Simulation summary

ordered AlP0.5As0.25Sb0.25 (P-42m) was studied in PBE (remark: without LO-TO splitting), where its highest zone-center phonon equals 390 cm⁻¹.